* Nb2Mn (space group I4/mcm): HSE06 DOS within ~0.2 eV of E_F 0.746 states/eV per atom, spin polarisation in the vicinity of the Fermi level -17.38 %, isotropic shear modulus μ (Hill approximation) 46.07 GPa, Hill-averaged Young's modulus 123.1 GPa, elastic constant C11 184.9 GPa, elastic constant C12 115.8 GPa
* Ti3VIn2 (space group P4/mmm), at 10 GPa: LDA DOS within ~0.2 eV of E_F 0.655 states/eV per atom
* LuPtGe3 (space group I4mm): PBEsol DOS within ~0.2 eV of E_F 0.310 states/eV per atom, direction-averaged Drude plasma frequency 4.949 eV, in-plane Drude plasma frequency 5.625 eV, c-axis unscreened plasma energy 3.193 eV, (ρλ)_avg over directions 15.93 10⁻¹⁶ Ω m², product of resistivity and electron mean free path in the ab plane 12.89 10⁻¹⁶ Ω m²
* PdSiTe (space group F-43m): AM05 DOS within ~0.2 eV of E_F 0.222 states/eV per atom, avg. Fermi velocity v_F 4.714 10⁵ m/s, isotropic shear modulus μ (Hill approximation) 15.13 GPa, Hill-averaged Young's modulus 43.27 GPa, elastic constant C11 136.7 GPa, elastic constant C12 85.37 GPa